Calculated properties

## gas-phase reaction MoH2Cp2 + Si(CH3)(OSiH3)3 → MoH2(CH3)Cp + Si(OSiH3)3(cyclo[CHCHCHCHCH]), second reactant: a molecular model of a methyl; surface modeled: a low-k organosilicate
ωB97X-D3(BJ) results
entropy change of the reaction at 298 K and 1 bar: 41.3 J/(mol K)
ΔZPE of reaction: -14.9 kJ mol⁻¹

## gas-phase protolysis Sc(MeCp)3 + N2H4 → Sc(NH2NH)(MeCp)2 + MeCpH, MeCpH: 1-methylcyclopentadiene
ωB97X-D3(BJ) results
entropy change of the reaction at 298 K and 1 bar: 15.6 J/(mol K)
ΔZPE of reaction: -3.5 kJ mol⁻¹

## the gas-phase oxidative addition Ir(C2H4)Cp + N2H4 → Ir(C2H4)(NH2)2Cp
ωB97X-D3(BJ) results
entropy change of the reaction at 298 K and 1 bar: -177.9 J/(mol K)
ΔZPE of reaction: 6.5 kJ mol⁻¹

## the gas-phase abstraction SiH(N(CH3)2)3 + H → Si(N(CH3)2)3 + H2
ωB97X-D3(BJ) results
entropy change of the reaction at 298 K and 1 bar: 36.3 J/(mol K)

## insertion reaction BBr3 + SiF2 → BBr2SiBrF2 in the gas phase
ωB97X-D3(BJ) results
entropy change of the reaction at 298 K and 1 bar: -153.2 J/(mol K)
ΔZPE of reaction: 7.7 kJ mol⁻¹

## gas-phase protolytic ligand exchange between GaF3 and CH3CH(CH3)OH forming Ga(CH3CH(CH3)O)F2 and HF
ωB97X-D3(BJ) results
entropy change of the reaction at 298 K and 1 bar: -26.5 J/(mol K)
ΔZPE of reaction: -5.9 kJ mol⁻¹

## gas-phase reaction Ta(CH3O)3Cl2 + CH3OH → Ta(CH3O)4Cl + HCl
ωB97X-D3(BJ) results
entropy change of the reaction at 298 K and 1 bar: -17.1 J/(mol K)
ΔZPE of reaction: -9.8 kJ mol⁻¹

## gas-phase ligand metathesis of trimethyl(methylcyclopentadienyl)platinum with SiCl4 giving chlorodimethyl(methylcyclopentadienyl)platinum and SiCl3CH3
ωB97X-D3(BJ) results
entropy change of the reaction at 298 K and 1 bar: 10.6 J/(mol K)
ΔZPE of reaction: 1.0 kJ mol⁻¹

## gas-phase reaction TaBr5 + CH3OH → Ta(CH3O)Br4 + HBr
ωB97X-D3(BJ) results
entropy change of the reaction at 298 K and 1 bar: 0.1 J/(mol K)

## gas-phase ligand exchange Ni(acac)2 + Si2H6 → NiH(acac) + CH3C(O)CHC(CH3)OSiH2SiH3, acac: acetylacetonate
ωB97X-D3(BJ) results
remark: a ground state's spin is unsure
entropy change of the reaction at 298 K and 1 bar: 26.9 J/(mol K)
ΔZPE of reaction: -0.6 kJ mol⁻¹

## gas-phase protolysis Ru(dmpd)2 + CH3OH → Ru(CH3O)(dmpd) + Hdmpd, Hdmpd: 2,4-dimethyl-1,3-pentadiene, dmpd: 2,4-dimethylpentadienyl
ωB97X-D3(BJ) results
entropy change of the reaction at 298 K and 1 bar: 77.5 J/(mol K)
ΔZPE of reaction: -6.3 kJ mol⁻¹

## gas-phase ligand exchange between WCl5 and GeH4 to form WHCl4 and GeH3Cl
ωB97X-D3(BJ) results
entropy change of the reaction at 298 K and 1 bar: 35.7 J/(mol K)
ΔZPE of reaction: 4.4 kJ mol⁻¹

## gas-phase reaction GaClF2 + HCl → GaCl2F + HF
ωB97X-D3(BJ) results
entropy change of the reaction at 298 K and 1 bar: -2.7 J/(mol K)
ΔZPE of reaction: 4.5 kJ mol⁻¹

## gas-phase reaction of Rh(C2H4)2(acac) with HI to give RhH(C2H4)2(acac)I, acac: acetylacetonate
ωB97X-D3(BJ) results
remark: a species has a lower, rearranged form
entropy change of the reaction at 298 K and 1 bar: -132.8 J/(mol K)
ΔZPE of reaction: 11.1 kJ mol⁻¹

## gas-phase protolysis Ru(Me-amd)2(CO)2 + HCOOH → Ru(Me-amd)(HCOO)(CO)2 + HMe-amd, HMe-amd: N,N'-dimethylacetamidine, Me-amd: N,N'-dimethylacetamidinate
ωB97X-D3(BJ) results
entropy change of the reaction at 298 K and 1 bar: 12.5 J/(mol K)
ΔZPE of reaction: 3.9 kJ mol⁻¹

## gas-phase ligand exchange between TiF4 and Ga(CH3)3 to form Ti(CH3)F3 and Ga(CH3)2F
ωB97X-D3(BJ) results
entropy change of the reaction at 298 K and 1 bar: 23.5 J/(mol K)
ΔZPE of reaction: -1.8 kJ mol⁻¹